When GeInIr2Mg4 (space group P-6m2) is calculated with DFT (r2SCAN), the nearest-neighbour bond length d(Ir–Ge) is 2.57 angstrom, the nearest-neighbour bond length d(Ir–In) is 2.57 angstrom and the nearest-neighbour bond length d(Mg–Ir) is 2.80 angstrom.

When rubidium trifluoromethanolate (RbCOF3) (space group P21/c) is calculated with DFT (r2SCAN), the nearest-neighbour bond length d(C–O) is 1.22 angstrom, the nearest-neighbour bond length d(C–F) is 1.40 angstrom and the nearest-neighbour bond length d(Rb–O) is 2.87 angstrom.

When aluminium orthovanadate (AlVO4) (space group P2/c) is calculated with DFT (r2SCAN), the nearest-neighbour bond length d(V–O) is 1.76 angstrom and the nearest-neighbour bond length d(Al–O) is 1.86 angstrom.

We ran DFT (r2SCAN) on Al3Fe2Mn (space group Pmmm) and found that its nearest-neighbour bond length d(Fe–Al) is 2.61 angstrom and its nearest-neighbour bond length d(Mn–Al) is 2.64 angstrom.

When B6Fe20Ta3 (space group Fm-3m) is calculated with DFT (r2SCAN), the nearest-neighbour bond length d(Fe–B) is 2.14 angstrom and the nearest-neighbour bond length d(Ta–Fe) is 2.51 angstrom.

When Sr2PaSe4 (space group Pbam) is calculated with r2SCAN+rVV10, the nearest-neighbour bond length d(Pa–Se) is 2.82 angstrom and the nearest-neighbour bond length d(Sr–Se) is 3.08 angstrom.

When B2BaC2 (space group P4/mbm) is calculated with DFT (r2SCAN), the nearest-neighbour bond length d(B–C) is 1.55 angstrom and the nearest-neighbour bond length d(Ba–C) is 3.05 angstrom.

We ran DFT (r2SCAN) on RhZn3 (space group P63/mmc) and found that its nearest-neighbour bond length d(Rh–Zn) is 2.65 angstrom and its NN Zn–Zn separation is 2.65 angstrom.